formula & space group & system & theory & electron effective mass m* [mₑ] \\
\hline
orthorhombic HfO$_{2}$ & Pca2$_{1}$, #29 & +2% equibiaxial strain in (001) & PBE & 1.84 \\